First-principles data

Crystal, System, Functional, Remark, C 1s binding energy shift with respect to C bound to 3 H and one Ga in gaseous trimethylgallium [eV]
"hydroxylated wurtzite ZnO(0001), with 5.6 bridging OH per nm²", "C atom (in CH4GaO; bonded to 3 H and Ga) of the adsorbed product of the step O-GaMe2* + H2O → O-GaMe(OH)* + CH4 (earlier: GaMe3 binds at O-H and loses Me as CH4), coverage 0.92 per nm²", PBEsol ΔSCF on r2SCAN+rVV10 geometries, not checked against measurements; the slab has an unscreened polarization field; the product may have lower forms, -2.05